Task: estimate the PBEsol+D3(BJ) result for trigonal AlBN2 [P3m1, no. 156] (P = 4 GPa).
Answer: electron band mass 0.47 m_0

Task: estimate the PBE result for rhombohedral Al2GaScO6 [R3, no. 146] (R3 ordered phase, 50% dissimilar pairs).
Answer: electron band mass 0.46 m_0

Q: What does PBE give for monoclinic SnGe2O6 [C2, no. 5] (-1.2% isotropic strain within the (001) plane)?
A: The electron band mass is 0.41 m_0.

Q: What does LDA give for hexagonal ZnK6S4 [P6_3mc, no. 186] (uniaxial strain ε = +0.75% along [11-20])?
A: The electron band mass is 0.33 m_0.

Q: What does LDA give for monoclinic AlGa2InO6 [Cm, no. 8] (uniaxial strain ε = +2% along [001])?
A: The electron band mass is 0.23 m_0.

Q: What does LDA give for monoclinic TaSbO5 [Pm, no. 6] (+0.8% isotropic strain within the (100) plane)?
A: The electron band mass is 0.48 m_0.

Q: What does RPBE give for monoclinic Ga2ScBP4 [Pm, no. 6] (remark: doubtful)?
A: The electron band mass is 0.50 m_0.

Q: What does revPBE give for monoclinic Sc5SbSe4Te5 [Cm, no. 8] (remark: doubtful)?
A: The electron band mass is 0.59 m_0.

Task: estimate the LDA result for monoclinic AlIn3Y2N6 [Cm, no. 8].
Answer: electron band mass 0.09 m_0

Q: What does PBE give for monoclinic GaSc5N6 [C2/m, no. 12]?
A: The electron band mass is 0.29 m_0.

Q: What does LDA give for rhombohedral HgPbSSe [R3m, no. 160]?
A: The electron band mass is 0.22 m_0.

Q: What does PBE give for monoclinic GeSi2O6 [C2, no. 5] (uniaxial strain ε = +0.75% along [001])?
A: The electron band mass is 0.54 m_0.